Calculated properties

Ga on the Si site near the a-SiO2/a-InGaZnO4 heterointerface (interface model 2), 2.8 Å into the amorphous SiO2 from interface 1, at a site bonded to 4 O
functional: HSE
remark: one site in one model; involves a charge at which the stack's own anions bond to each other; this method missed its lab check
effective correlation energy U_eff at charge state 0: -0.13 eV

an N dangling bond (backed by two Si) with added F near the interface of Si3N4 on the polar faces of Al0.25Ga0.75N, 4.6 Å into the amorphous Si3N4 from interface 2, the N face, (000-1), of Al0.25Ga0.75N against Si3N4
functional: HISS
remark: one site in one model; a lower structure may be missing; the passivant doesn't stay bonded at the defect; the defect moves or rebonds away from this site; the same calculation in HSE06 missed its lab check
thermodynamic charge-state transition energy (-1/-2) from the valence band top of Al0.25Ga0.75N: 3.45 eV

α-In2Se3-type GaInSeTe2 monolayer, atomic planes Te/Ga/Se/In/Te from bottom to top, relaxed from a polar start, fourfold metal below and sixfold above
functional: HSE06 on r²SCAN+rVV10 geometries
remark: not checked against measurements
valence band maximum at the Γ point with respect to the top-surface vacuum level: -5.782 eV
vacuum-aligned CBM at the Gamma point (top-side vacuum reference): -4.747 eV

H2O2 oxidation of the Si–H bond of the Si model cluster SiH(SiH3)(OH)–H in water, 3 further explicit waters, etchant at 1 mol/L, multistep oxidation
functional: DLPNO-CCSD(T)/CBS//B3LYP-D4 plus ωB97M-V/SMD solvation
remark: this method missed its lab check
overall free-energy barrier ΔG‡ (25 °C, largest climb from the reactants or any earlier minimum): 123.9 kJ/mol
log10 of the reaction rate per bond in 1/s from the Eyring equation at 25 °C with 1 M etchant: -8.9

C (Fd-3m, #227), O_C at a 60-degree perfect dislocation, Burgers vector 1/2⟨110⟩, line along ⟨110⟩, glide plane (111), core structure: glide set, with a 5/7 ring and its core atoms paired along the line, one defect per 10.1 Å of line
functional: r²SCAN
remark: this method missed its lab check in Si
segregation energy to the dislocation with EF at VBM + 0.06 eV, sign chosen so that positive means attraction: 4.05 eV
segregation energy to the dislocation with EF at VBM + 3.38 eV, sign chosen so that positive means attraction: 5.16 eV

zinc-blende GaAs (F-43m, #216), vacancy-Te pair (V_Ga–Te_As), in its lowest form at each charge
functional: DD-r²SCAN
lowest eigenvalue of the elastic dipole tensor in charge state -1, with the Fermi level at the VBM (positive for lattice expansion): -5.0 eV
P2 (principal elastic dipole components ordered P1 ≤ P2 ≤ P3, positive = expansive), q = -1, EF = E_VBM: -0.3 eV
highest principal component of the elastic dipole tensor, P_max (charge state -1, Fermi level at the valence band maximum, positive for expansion of the host): 1.0 eV

zinc-blende GaP (F-43m), Mg on Ga's site next to O on P's site, charge -1, spin 1/2, about Cs symmetry, nucleus: O with 2 Ga at 1.94 Å and 1 Mg at 2.00 Å, part of the defect, 2.89 Å from the atom with the most spin
functional: HSE
Fermi contact hyperfine coupling a_iso of ¹⁷O: -128 MHz
electron–nuclear dipolar coupling constant T for ¹⁷O (A∥ = A_iso + 2T): -8.51 MHz
¹⁷O NQCC: -5.55 MHz
η: 0.83
Voronoi spin population of the atom: 0.094 electrons
integrated s spin density inside the atomic PAW sphere: 0.014 electrons

AlH2(dmap) adsorbed on Al/Cu-terminated θ-CuAl2(101), dmap: 1-dimethylamino-2-propoxide
functional: rev-vdW-DF2
remark: a bond is so stretched that an adsorbate may be little more than its pieces
shortest Al–Cu bond length between adsorbate and surface: 2.37 Å
shortest bond from adsorbate Al to surface Al: 2.83 Å
shortest O–Al bond length between adsorbate and surface: 1.90 Å
shortest H–Cu bond length between adsorbate and surface: 1.71 Å
shortest H–Al bond length between adsorbate and surface: 1.88 Å
longest C-C bond length in the adsorbate: 1.53 Å